First-principles data

With r²SCAN, we obtain for Mo₂W(115) surface [Fmmm] a WF of 4.41 eV.
With r²SCAN, we obtain for IrSbSm(210) surface [Pnma] a WF of 3.63 eV.
Calculations on AlCd₄Y₅(105) surface [P4/mmm] with r²SCAN yield a WF of 3.69 eV.
Calculations on the (102) surface of BaNi2Si2 [I4/mmm] (no spin) with r²SCAN yield a WF of 3.84 eV.
With r²SCAN, we obtain for hcp Ti(202̄3) surface a WF of 3.69 eV. Measurements on Ti (hcp, P63/mmc) find a work function of 4.17 eV (298.15 K).
Calculations on CuAu-type NiPt(100) surface with r²SCAN yield a WF of 4.80 eV.
With r²SCAN, we obtain for Tl₃Yb(111) surface [Pm3̄m] a WF of 3.62 eV.
With r²SCAN, we obtain for NZr₄(100) surface [P2/m] a WF of 3.43 eV.